DFT results

single Fe atom adsorbed at the B step edge (triangular microfacet) of Pt(111) | transition-state theory on PBEsol (remark: the same calculation in r2SCAN+rVV10 missed its lab check on barriers) | terrace diffusion hop rate per path at 25 °C: 2.4e+08 s⁻¹ | terrace diffusion hop rate per path at 100 °C: 1.7e+09 s⁻¹ | terrace diffusion hop rate per path at 250 °C: 1.5e+10 s⁻¹ | terrace diffusion hop rate per path at 400 °C: 4.9e+10 s⁻¹
single Mo atom adsorbed at the B step edge (triangular microfacet) of Ag(111) | transition-state theory on PBEsol with r2SCAN+rVV10's prefactor (remark: the same calculation in r2SCAN+rVV10 missed its lab check on barriers; the adatom is metastable, as it's lower once it enters or rearranges the surface; only a scale, as the barrier is under 3 kT) | terrace diffusion hop rate per path at 25 °C: 4.6e+11 s⁻¹ | terrace diffusion hop rate per path at 100 °C: 5.5e+11 s⁻¹ | terrace diffusion hop rate per path at 250 °C: 6.7e+11 s⁻¹ | terrace diffusion hop rate per path at 400 °C: 7.5e+11 s⁻¹